Computed values

wurtzite gallium(III) nitride, Ga-site Li, charge -1, spin 1/2, about C3v symmetry, nucleus: Ga with 4 N at 1.88 to 1.97 Å, 3.87 Å from the atom with the most spin, mean of 6 alike by PBEsol on HSE06 geometries => quadrupole coupling eQVzz/h of ⁶⁹Ga -20.0 MHz, net spin on the atom (in its Voronoi cell) 0.000 electrons